MnRh2Ga intermetallic (Fm-3m) by HISS -> calculated band gap Eg 0.00 eV
CaCu2In intermetallic (Pmma), (001)-oriented surface, 21.5 Å thick by PBEsol+D3(BJ) -> calculated band gap Eg 0.00 eV
CaBi2O4 (calcium bismuth oxide) (Fdd2), (010)-oriented surface, 8.9 Å thick by BEEF-vdW -> calculated band gap Eg 2.40 eV
Cs2PtF6 (cesium platinum fluoride) (P-3m1), (11-20)-oriented surface, 9.3 Å thick by HSE06 hybrid DFT -> calculated band gap Eg 4.45 eV
Zr2TaSe5Te (Cm) by HSE06+D3(BJ) -> calculated band gap Eg 0.00 eV
AuGa intermetallic, (10-10)-oriented film, ca. 10 Å thick, outermost gallium exchanged for indium by HSE06 hybrid DFT -> calculated band gap Eg 0.00 eV
MgPdAuZn, (110) film, about 13 Å thick, with Ag for the outermost Au by HSE06 hybrid DFT -> calculated band gap Eg 0.00 eV
GdNiAl intermetallic (P-62m) by HSE06 hybrid DFT -> calculated band gap Eg 0.00 eV
Mg2Zn2S3Te (Cm), (010) surface, 4.0 Å film by HSE12 -> calculated band gap Eg 4.36 eV
Cd2OS (I-42d), (110) surface, 5.8 Å film by MS2 -> calculated band gap Eg 1.45 eV
Al2SeS2 (Cc) by HSE06 hybrid DFT -> calculated band gap Eg 3.22 eV
Al2BP2As(11-20) slab (P3m1), 7.4 Å thick by PBEsol+D3(BJ) -> calculated band gap Eg 0.90 eV
TaPt (P4/mmm), (101) surface, 4.6 Å film by HSE12s -> calculated band gap Eg 0.00 eV [measured: bulk TaPt (phase not stated): band gap = 0 eV (a metal, no gap)]
InAlSe2 (indium aluminum selenide) (Cc), (010)-oriented surface, 13.0 Å thick by r2SCAN meta-GGA -> calculated band gap Eg 1.48 eV
RbLiCl2 (rubidium lithium chloride) (Cmcm), (100)-oriented surface, 4.1 Å thick by DFT (PBEsol) -> calculated band gap Eg 4.72 eV
BaSiTe3(010) slab (P-1), 7.7 Å thick by SCAN -> calculated band gap Eg 1.52 eV
Mn2Pt6Ni intermetallic (Fmmm) by optB88-vdW (remark: not the ground state) -> calculated band gap Eg 0.00 eV
SrMg5In6 intermetallic (Cmmm), (010)-oriented surface, 21.2 Å thick by HSE06 hybrid DFT -> calculated band gap Eg 0.00 eV
WRh8 intermetallic (I4/mmm), (110)-oriented surface, 11.4 Å thick by r2SCAN+D3(BJ) -> calculated band gap Eg 0.00 eV
Co6BSn2 (Fm-3m) by rSCAN -> calculated band gap Eg 0.00 eV
ScInS2 (scandium indium sulfide) (P6_3/mmc), (11-20)-oriented surface, 9.2 Å thick by HSEsol -> calculated band gap Eg 1.74 eV
Ba4AsBr5 (Immm) by HSE06 hybrid DFT -> calculated band gap Eg 2.24 eV
Mo3Re2S10 (molybdenum rhenium sulfide) (Cm) by HSE06+D3(BJ) (remark: doubtful) -> calculated band gap Eg 0.31 eV
Co5NiGa6 intermetallic, (010)-oriented film, approximately 12 Å thick, {110} in cubic notation, with rhodium replacing the outermost cobalt by DFT (PBEsol) -> calculated band gap Eg 0.00 eV